Simulation summary

zinc-blende AlAs by r2SCAN meta-GGA -> interatomic separation r(Al-As) for the 4 As atoms closest to Al 2.46 Å, Al–As bond-stretching force constant (4 nearest As neighbours) 5.8 eV/Å²